DFT results

GGA-PBEsol gives F5LiTl4 (I4/m, tetragonal) an orientationally averaged effective hole mass (harmonic average) of 1.326 m_0, an arithmetic mean of the Voigt and Reuss shear moduli of 12.08 GPa, a Young's modulus (Voigt–Reuss–Hill average) of 30.99 GPa, an elastic stiffness coefficient c11 of 31.28 GPa and an elastic stiffness coefficient c12 of 13.81 GPa.
GGA-PBEsol predicts that CuLa2Sc (P4mm, tetragonal) has a ρ × λ parallel to the c axis of 14.27 10⁻¹⁶ Ω m².
r2SCAN meta-GGA gives BiI6InRb2 (R3, rhombohedral) (at p = 2 GPa) (remark: doubtful) a mean atomic volume of 42.3 Å³/atom.
WC predicts that Mg3HgTe4 (P-43m) (remark: without LO-TO splitting) has an ω_max(Γ) of 264 cm^-1.
GGA-PBEsol gives CrB (Cmcm) (+3.6% shear strain between [100] and [010]) (remark: without LO-TO splitting) an ω_max(Γ) of 836 cm^-1.
mTASK predicts that Cd3S4Zn (Amm2, orthorhombic) has a computed band gap of 3.01 eV.
optPBE-vdW predicts that BeBr3Cs (C2/m, monoclinic) has a mean atomic volume of 33.6 Å³/atom.
DFT-LDA predicts that Pd7Sn (Fm-3m) has a formation energy of -0.28 eV per atom.